Task: estimate the TASK result for O vacancy near the amorphous SiO2/amorphous InGaZnO4 interface (model 2) (2.1 Å deep in the a-InGaZnO4 layer measured from interface 2, bonded to 1 Ga, 2 In and 1 Zn) (remark: one site in one model; one charge is only metastable; not converged with the cell's size; a charge may be bound only by the small cell; a lower structure may be missing; the same calculation in HSE06 missed its lab check).
Answer: transition level above valence band of amorphous InGaZnO4 (+2/+1) 3.75 eV